hybrid DFT (HSE06) gives SrSnTeO6 in P312 a calculated energy gap of 4.69 eV.